First-principles data

DFT-PBEsol gives As2SeSiY4 (I-4m2) a density of states within about 0.4 eV of the Fermi level of 0.212 states/eV per atom.
DFT-HSE06 gives a V_Ru (q = 0) center in MoNb2Ru (Fm-3m) (32-atom supercell) a density of states within about 0.4 eV of the Fermi level of 0.280 states/eV per atom.